Computed values

AuIr2Y3 (P4/mmm) / r2SCAN / imaginary part of the dielectric constant due to interband transitions at 0.5 eV: 73 / imaginary part of the dielectric constant due to interband transitions at 0.75 eV: 42 / imaginary part of the dielectric constant due to interband transitions at 1 eV: 31 / imaginary part of the dielectric constant due to interband transitions at 1.25 eV: 22 / imaginary part of the dielectric constant due to interband transitions at 1.5 eV: 16 / imaginary part of the dielectric constant due to interband transitions at 2 eV: 9.0
ZnCu2GeTe3S (Cm) / r2SCAN+rVV10 / imaginary part of the dielectric constant due to interband transitions at 0.5 eV: 2.8 / imaginary part of the dielectric constant due to interband transitions at 0.75 eV: 4.4 / imaginary part of the dielectric constant due to interband transitions at 1 eV: 6.5 / imaginary part of the dielectric constant due to interband transitions at 1.25 eV: 7.9 / imaginary part of the dielectric constant due to interband transitions at 1.5 eV: 7.6 / imaginary part of the dielectric constant due to interband transitions at 2 eV: 4.7
ScNiRhGa (F-43m) / r2SCAN / imaginary part of the dielectric constant due to interband transitions at 0.5 eV: 35 / imaginary part of the dielectric constant due to interband transitions at 0.75 eV: 21 / imaginary part of the dielectric constant due to interband transitions at 1 eV: 23 / imaginary part of the dielectric constant due to interband transitions at 1.25 eV: 18 / imaginary part of the dielectric constant due to interband transitions at 1.5 eV: 22 / imaginary part of the dielectric constant due to interband transitions at 2 eV: 12
YCoNi (P-6m2) / r2SCAN / imaginary part of the dielectric constant due to interband transitions at 3 eV: 15 / imaginary part of the dielectric constant due to interband transitions at 5 eV: 4.9
Hf4Mg2CN (P-3m1) / r2SCAN / imaginary part of the dielectric constant due to interband transitions at 0.5 eV: 25 / imaginary part of the dielectric constant due to interband transitions at 0.75 eV: 20 / imaginary part of the dielectric constant due to interband transitions at 1 eV: 21 / imaginary part of the dielectric constant due to interband transitions at 1.25 eV: 22 / imaginary part of the dielectric constant due to interband transitions at 1.5 eV: 22 / imaginary part of the dielectric constant due to interband transitions at 2 eV: 15
Al11Ga (P6/mmm) / r2SCAN / imaginary part of the dielectric constant due to interband transitions at 3 eV: 3.9 / imaginary part of the dielectric constant due to interband transitions at 5 eV: 0.85
CaYIn (P3m1) / r2SCAN / imaginary part of the dielectric constant due to interband transitions at 0.5 eV: 30 / imaginary part of the dielectric constant due to interband transitions at 0.75 eV: 39 / imaginary part of the dielectric constant due to interband transitions at 1 eV: 42 / imaginary part of the dielectric constant due to interband transitions at 1.25 eV: 25 / imaginary part of the dielectric constant due to interband transitions at 1.5 eV: 24 / imaginary part of the dielectric constant due to interband transitions at 2 eV: 13
ZrAu4Ga2 (R-3m) / r2SCAN / imaginary part of the dielectric constant due to interband transitions at 3 eV: 11 / imaginary part of the dielectric constant due to interband transitions at 5 eV: 7.1